r2SCAN+rVV10 predicts that AsEt3 adsorbed on α-cristobalite SiO2(101) with 4.9 single silanols per nm² (coverage 0.61 per nm², intact) has a surface preparation energy (distortion to the adsorption geometry) of 0.11 eV, an adsorbate deformation energy of 0.02 eV, an adsorbate-surface interaction energy relative to the deformed fragments of -0.84 eV and an Ec^nl contribution to E_ads of -0.35 eV.
r²SCAN gives an O atom (bonded to 2 In and 1 Ga; 3.08 Å from the defect) at interstitial H (charge +1; as a hydroxyl; nearest metals Zn at 2.5 Å, In at 2.6 Å, Ga at 3.0 Å, In at 3.0 Å and In at 3.2 Å) in a-InGaZnO4 (remark: such values missed their lab check; a learned potential made the glass; includes a lasting rearrangement of the glass) a ¹⁷O quadrupole coupling C_Q (eQV_zz/h) of 4.50 MHz and an EFG asymmetry parameter η of 0.85.
rev-vdW-DF2//r2SCAN+rVV10 gives the reaction O-H* + Hf(MeCp)2Me2 → O-Hf(MeCp)2Me* + CH4 (Hf(MeCp)2Me2 = dimethylbis(methylcyclopentadienyl)hafnium) on amorphous HfO2 surface with an OH density of 6.7 nm⁻² (supercell area of 1.19 nm²) (remark: not checked against measurements; one patch of a glass that a learned potential made) an adsorbed-product state energy with respect to the isolated reactants of -2.51 eV, a reaction energy from the separated reactants to the separated products of -2.28 eV, a reaction energy from the separated reactants to the separated products, with the surface annealed of -2.41 eV and a desorption energy of the gaseous by-product of 0.23 eV.
HSE gives Hf on Si's site in diamond cubic Si (Fd-3m) (remark: not converged with the cell's size; spin-orbit coupling matters here, and is left out; less sure for a partly filled d or f shell; a charge may not be stable) a double donor level (+2/+1) above Ev of 0.01 eV, a double donor level (+2/+1) below Ec of 1.13 eV, a donor level (+1/0) above Ev of 0.14 eV and a donor level (+1/0) below Ec of 1.01 eV.
r2SCAN+rVV10//rev-vdW-DF2 predicts that CH3C(C)C(CH)CH3(ads) → CH3C(C)C(C)CH3(ads) + H(ads) on the Ru(0001) surface (remark: not checked against measurements) has a ΔE of reaction with adsorbates at infinite separation of -0.29 eV.